Computed values

compound, symmetry, theory, remark, result, expt.
BaRhF6, R-3, DFT (r2SCAN), -, on-site magnetic moment m_Rh 0.58 μ_B; on-site magnetic moment m_F 0.04 μ_B, -
Sc₅ZrPt₄, P4/mmm, DFT (r2SCAN), -, g(E_F) 0.64 per eV per atom, -
C₁₄H₁₄FNO₂, P1̄, r2SCAN+rVV10, -, CBM effective mass 6.10 m_0, -
Li₂CuP₂O₇, C2/c, DFT (r2SCAN), -, shear elastic modulus 24.5 GPa; elastic modulus (E) 63.7 GPa; negative ratio of transverse to axial strain 0.30; density ρ 2.85 g/cm³; bulk modulus 43.7 GPa; universal anisotropy 3.7, -
Dy₃GaO₆, Cmc2₁, hybrid DFT (HSE06), 4f levels left out, theoretical band gap 5.3 eV, -
Na₃Li₃CoF₈, C2/m, r2SCAN+U, -, magnetization M 0.0 μB/atom, -
Mn3AsN, I4/mcm, hybrid DFT (HSE06), -, theoretical minimum direct band gap 0.75 eV, -
La₃RhSe₂, I4/mmm, r2SCAN+rVV10, -, interband part of Im ε(ω) at a photon energy of 3 eV 8.0; interband part of Im ε(ω) at a photon energy of 5 eV 9.2, -
Ca₂B₂O₅, P2₁2₁2₁, hybrid DFT (HSE06), -, theoretical band gap 6.5 eV, -
Ag2AuZn2, Immm, DFT (r2SCAN), -, mean Bader basin volume V_Bader of Ag 18.0 Å³; mean Bader basin volume V_Bader of Au 21.5 Å³; mean Bader basin volume V_Bader of Zn 12.8 Å³, -
La2MgPt6B, R-3m, DFT (r2SCAN), -, optical reflectivity R at 450 nm 50 %; optical reflectivity R at 550 nm 53 %; optical reflectivity R at 633 nm 50 %; optical reflectivity R at 650 nm 50 %, -
Ba₃Au₄As₄, C2/m, r2SCAN+rVV10, -, avg. Bader charge (Ba) 1.35 e; avg. Bader charge (Au) -0.52 e; avg. Bader charge (As) -0.48 e, -
LaTe₂, Pma2, r2SCAN+rVV10, -, theoretical band gap 0.0 eV, -
La(CO₃)(OH), P2₁2₁2₁, DFT (r2SCAN), -, splitting of the top two valence bands 0.00 eV, -
WPd₂Pt₃, P2/m, DFT (r2SCAN), -, theoretical band gap 0.0 eV, -
YSc₃C₂Se₂, P3m1, hybrid DFT (HSE06), -, "theoretical minimum direct band gap 1.23 eV; theoretical E_g (with SOC) 0.08 eV; theoretical direct gap E_g,dir with spin-orbit coupling included 1.23 eV", -
InN, -, HSE06+SOC, -, largest eigenvalue of the hole effective mass tensor 1.6 m_0; hole density-of-states effective mass 2.1 m_0; N_v at 300 K 7.4e+19 cm^-3, -
Sr₂CoScPO₃, P4/nmm, DFT (r2SCAN), -, volume per atom 15 A^3/atom, -
Rb₃Nd₂BiSe₆, C2/m, r2SCAN+rVV10, -, NN Bi–Se separation 2.97 angstrom; NN Nd–Se separation 2.97 angstrom; NN Rb–Se separation 3.42 angstrom, -
Rb₃K₂SrBr₆, C2/m, r2SCAN+rVV10, -, formation energy from the elements -1.9 eV per atom, -
FrCr(SeO4)2, R-3, r2SCAN+U, -, magnetization M 0.2 μB/atom, -
BaAuSn2As, Cmcm, r2SCAN+rVV10, -, electron occupation of the 5p subshell per tin atom 2.6; E_F-referenced center of mass of the occupied Sn 5p partial DOS -3.63 eV; electron occupation of the 4s subshell per arsenic atom 1.7; E_F-referenced center of mass of the occupied As 4s partial DOS -10.19 eV; electron occupation of the 4p subshell per arsenic atom 4.3; E_F-referenced center of mass of the occupied As 4p partial DOS -2.03 eV, -
Hf₂Fe₇, C2/m, DFT (r2SCAN), -, volume per atom 14 A^3/atom, -
FePd₅, P6̄2m, DFT (r2SCAN), -, mean Bader basin volume V_Bader of Fe 10.9 Å³; mean Bader basin volume V_Bader of Pd 15.3 Å³, -
Mg8Pt2Ag, Imm2, DFT (r2SCAN), -, unscreened free-carrier plasma energy ħω_p 5.79 eV; lowest unscreened intraband plasma energy over electric-field directions 5.28 eV; lowest plasmon energy 11.51 eV; plasmonic quality factor −ε_1/ε_2 at 633 nm 0.88; absorptance averaged over the solar spectrum in the opaque limit 22 %; visible light transmittance of a 10 nm film 26 %, -
1:2 ordered perovskite Ba₃MgNb₂O₉, -, DFT (r2SCAN), -, shear elastic modulus 87.7 GPa; elastic modulus (E) 218 GPa; negative ratio of transverse to axial strain 0.24; density ρ 6.18 g/cm³; bulk modulus 142 GPa; universal anisotropy 0.14, "density 6.211 g/cm³ (hexagonal perovskite, ceramic, X-ray density)"
Ca₃MgAu₃, Cmcm, DFT (r2SCAN), -, NN Mg–Au separation 2.74 angstrom; smallest gold–gold separation d_min 2.89 angstrom; NN Ca–Au separation 3.07 angstrom, -
Rb₂Na₂SeS, P4mm, r2SCAN+rVV10, -, mean Bader basin volume V_Bader of Rb 30.3 Å³; mean Bader basin volume V_Bader of Na 9.8 Å³; mean Bader basin volume V_Bader of Se 48.0 Å³; mean Bader basin volume V_Bader of S 44.1 Å³, -
Rb₃CdH₅, I4/mcm, DFT (r2SCAN), -, effective mass of electrons in the (001) plane 0.88 m_0; electron effective mass along c 0.50 m_0, -
Y₄CuTe₂Se, P2/m, r2SCAN+rVV10, -, "CIELAB lightness 57; CIELAB a* (+ red, − green) 7; CIE b* -3; C*_ab 7", -
K₂PdU₃O₁₂, R3̄m, DFT (r2SCAN), -, theoretical minimum direct band gap 1.63 eV; theoretical E_g (with SOC) 1.44 eV, -
Ti₆FeCo, Amm2, DFT (r2SCAN), -, mean Bader basin volume V_Bader of Ti 13.9 Å³; mean Bader basin volume V_Bader of Fe 20.7 Å³; mean Bader basin volume V_Bader of Co 20.3 Å³, -